Simulation summary

amorphous InGaZnO4 with a low mass density of 5.53 g cm⁻³, Ga atom (bonded to 4 O; 3.74 Å from the defect) at an O vacancy holding one H (charge +1; as H on metal; the missing O was bonded to 1 Ga and 2 Zn; nearest metals Ga at 1.7 Å, Zn at 2.0 Å, Ga at 3.0 Å, Zn at 3.1 Å and Ga at 3.7 Å) by LAK on r2SCAN geometries (remark: such values missed their lab check; a learned potential made the glass; the sign means little, as η is near 1) -> NQCC C_Q for Ga-71 -12.5 MHz